DFT results

| formula | system | method | remark | result |
|---|---|---|---|---|
| neutral Cl atom interacting with a neutral Rb atom in vacuum | lowest electronic state found, positive if the Rb end is positive | scalar-relativistic r2SCAN | - | permanent dipole moment (PDM) at R = 0.2 Å 0.25 D; permanent dipole moment (PDM) at R = 0.25 Å -1.43 D; permanent dipole moment (PDM) at R = 0.3 Å -2.10 D; permanent dipole moment (PDM) at R = 0.35 Å -2.03 D; permanent dipole moment (PDM) at R = 0.4 Å -1.83 D; permanent dipole moment (PDM) at R = 0.45 Å -1.82 D |
| O_i at the bcc Mo Σ33 (2̄ 1̄3 5)/(3̄ 3̄ 2) asymmetric boundary (33.6°) | site ranked 37 of 90 from the most stable by a learned potential, 0.72 solute atoms per nm² | r2SCAN meta-GGA | - | shortest O–Mo interatomic distance 2.04 Å; O solute Bader net charge -1.24 e; V_Voronoi(O solute) 11.6 Å^3 |
| Fd-3m Si with [In_Si] = 1.5×10²¹ cm⁻³ (3.12% of lattice sites) | periodic array of neutral dopants, at the undoped r2SCAN lattice, no spin-orbit coupling | r2SCAN meta-GGA | not checked against measurements | ΔEV on doping (host-core aligned) 0.305 eV; VBM spectral weight 82 %; In contribution to the valence band maximum 12 %; ΔEC on doping (host-core aligned) 0.106 eV; CBM spectral weight 96 %; proportion of the CBM wavefunction residing on In 3.9 % |
| AlCl₃F(ads) → AlCl₃(ads) + F(ads) on IrAl(110) with mixed Al/Ir termination | - | RPBE//rev-vdW-DF2 | this method puts whole depositions too far uphill | ΔE of reaction with adsorbates at infinite separation 0.20 eV |